crystal; system; method; remark; In 3d core-level shift (CLS) from the mean In binding energy in the pristine film [eV]
InGaZnO4 in a low-density amorphous state at 5.53 g/cm³; "In atom (neighbours O at 2.16, 2.19, 2.21, 2.21, 2.23 and 2.32 Å; nearest metal Zn at 3.04 Å), pristine structure from quench run 2"; LAK ΔSCF on r²SCAN geometries; "not checked against measurements; a learned potential made the glass"; 0.17